Computed values

compound, symmetry, theory, remark, result
bilayer with GeBi2Te4 on top of HfNI, -, HSE06 with r2SCAN's spin-orbit shift, -, theoretical band gap of the bottom layer 1.37 eV
bilayer with WS2 on top of GeBi2Te4, -, r2SCAN+rVV10 with HSE06 band edges, this method failed a lab check: barrier for holes, barrier height for holes going from the bottom layer to the top layer 0.464 eV
orthorhombic Cu2HgSiS4(110)/hexagonal Ba4Ta2O9(10-12) interface, -, r2SCAN+rVV10, -, interfacial work of separation 0.720 J/m2; minimum interfacial distance 1.61 Å; interface dipole (ID) 1.87 eV
Ru2Si on Si(110), -, r2SCAN with HSE06 band edges, this method failed a lab check: a barrier's change on adding atoms, electron Schottky barrier 0.705 eV; hole Schottky barrier 0.414 eV
bilayer with MoSeTe on top of In2Se3-tet, -, r2SCAN+rVV10, -, interlayer adhesion energy 14.3 meV Å⁻²; interlayer distance 3.75 Å; interfacial dipole shift -0.0426 eV
junction between Al0.8125Ga0.1875As0.4375P0.5625 and AlAs1−xPx (x = 0.5) on AlAs0.5P0.5(001), -, HSE06+SOC, -, barrier height for electrons going from the first layer to the second layer -0.0655 eV; barrier height for holes going from the first layer to the second layer 0.0816 eV; theoretical band gap of the first layer 2.04 eV; theoretical band gap of the second layer 2.06 eV
Zn3Al2, R-3m, r²SCAN, -, enthalpy of formation 0.03 eV/atom
R-3m SrZrN2(10-14) on Cmcm SnSe(010), -, r2SCAN+rVV10, -, interfacial work of separation 0.793 J/m2; minimum interfacial distance 2.12 Å; interface dipole (ID) -1.28 eV
Pnma FeB(110) on P-4m2 AlInAs2(100) [zincblende (110)], -, r2SCAN+rVV10, -, minimum interfacial distance 2.06 Å; interface dipole (ID) 0.0402 eV
cubic Cu(110)/trigonal CaO2H2(0001) interface, -, r2SCAN+rVV10, -, minimum interfacial distance 2.10 Å; interface dipole (ID) 2.46 eV
P63mc ZnS(10-10) [4H polytype] on F-43m BN(110), -, r2SCAN+rVV10 with HSE06 band edges, -, barrier height for holes going from the film to the substrate 1.20 eV; barrier height for electrons going from the substrate to the film -1.15 eV
tetragonal Cu2CdGeTe4(001)/hexagonal MoTe2(0001), -, r2SCAN+rVV10 with HSE06 band edges, -, barrier height for holes going from the film to the substrate 0.701 eV; barrier height for electrons going from the substrate to the film 0.0175 eV